First-principles data

compound  theory  z(Nb) − z(top atoms of clean surface) [Å]  off-center displacement of Nb [Å]  Nb–Si NN distance [Å]  Nb–Mo NN distance [Å]  QTAIM charge of Nb [e]  maximal displacement magnitude among host atoms [Å]
Nb in place of one Si atom in the top plane of the Mo/Si-terminated tetragonal MoSi2(110) surface  rev-vdW-DF2  0.20  0.21  2.60  2.69  0.78  0.12